Calculated properties

When Mo₅V₃ (#123) is calculated with HSE06 hybrid DFT, the E_form is -0.15 eV atom⁻¹.

When Al₃PdHf₂ (#166) is calculated with DFT (PBEsol), the E_form is -0.64 eV atom⁻¹.

We ran MACE-MPA-0 (machine-learned potential) on TiInSeS (R3m) and found that its E_form is -0.94 eV atom⁻¹.

When CdBe₃SeTe₃ (#160) is calculated with SevenNet-l3i5 (machine-learned potential), the E_form is -0.40 eV atom⁻¹.

We ran HSE06 hybrid DFT on Hg₃MgS₄ (#215) and found that its E_form is -0.57 eV atom⁻¹.

When Zn₂CdTe₃ (#20) is calculated with r2SCAN meta-GGA, the E_form is -0.56 eV atom⁻¹.

When Cd₂YLa (#225) is calculated with MS-B86bl (remark: doubtful: it includes the strain energy of another functional's geometry), the E_form is -0.38 eV atom⁻¹.

We ran r2SCAN meta-GGA on Al₁₀TiW (#149) and found that its E_form is -0.19 eV atom⁻¹.

When MoV₂ (#69) is calculated with PET-OMat-S (machine-learned potential), the E_form is -0.06 eV atom⁻¹.

When B4AsBi3 (I-42m) is calculated with DFT-LDA (remark: doubtful: it includes the strain energy of another functional's geometry), the E_form is 0.63 eV atom⁻¹.

When hafnium monosulfide (HfS) (#109) is calculated with r2SCAN+rVV10, the E_form is -1.77 eV atom⁻¹.

When AgCuBa₂ (#160) is calculated with DFT (PBEsol), the E_form is -0.12 eV atom⁻¹.

When Al₂CoY (#63) is calculated with MACE-MPA-0 (machine-learned potential), the E_form is -0.55 eV atom⁻¹.

We ran HSE06 hybrid DFT on Rh2NiGe (P4/mmm) and found that its E_form is -0.37 eV atom⁻¹.

When rhombohedral AlBiO₃ (#161) is calculated with SCAN (remark: doubtful: it includes the strain energy of another functional's geometry), the E_form is -2.27 eV atom⁻¹.

When Cu₂ScLuO₂Te₂ (#99) is calculated with optPBE-vdW, the E_form is -1.80 eV atom⁻¹.

We ran MS1 on Nb5Ir (Cmmm) and found that its E_form is -0.29 eV atom⁻¹.

When Li3PS4 (P-43m) is calculated with DFT (PBEsol), the E_form is -0.95 eV atom⁻¹.

When Ag₃CaB (#187) is calculated with OFR2 (remark: doubtful: it includes the strain energy of another functional's geometry), the E_form is 0.24 eV atom⁻¹.

We ran rMS-RPBEl on Al₃AuAg₂Zr₃ (#189) and found that its E_form is -0.42 eV atom⁻¹.

When HfW3B4 (Pmm2) is calculated with optB88-vdW (remark: doubtful: it includes the strain energy of another functional's geometry), the E_form is -0.45 eV atom⁻¹.

We ran MACE-MPA-0 (machine-learned potential) on MnCdTe₂ (#25) (remark: not the ground state) and found that its E_form is -0.32 eV atom⁻¹.

When YC₆ (#166) is calculated with DFT-LDA, the E_form is -0.09 eV atom⁻¹.

When ZnZr₂Si (#123) is calculated with optB86b-vdW (remark: doubtful: it includes the strain energy of another functional's geometry), the E_form is -0.40 eV atom⁻¹.

When InCd₂Pt₉ (#164) is calculated with r2SCAN meta-GGA, the E_form is -0.30 eV atom⁻¹.

We ran HSE06 hybrid DFT on AuAgBaSe₂ (#67) and found that its E_form is -0.99 eV atom⁻¹.

We ran r2SCAN+D3(BJ) on PdGeSe₄ (#10) and found that its E_form is -0.27 eV atom⁻¹.

When Na2LiOCl (P4/mmm) is calculated with DFT (PBEsol), the E_form is -1.63 eV atom⁻¹.

We ran PBEsol+D3(BJ) on BaCaSiBi (#47) (remark: doubtful: it includes the strain energy of another functional's geometry) and found that its E_form is -0.45 eV atom⁻¹.

When Y₃LaO₄Br₂I₂ (#107) is calculated with HSE06+D3(BJ), the E_form is -3.23 eV atom⁻¹.

We ran DFT-LDA on Pb2HgSSe2 (P3m1) and found that its E_form is -0.25 eV atom⁻¹.

When In3GaP3Sb (R3m) is calculated with r2SCAN+SOC, the E_form is -0.34 eV atom⁻¹.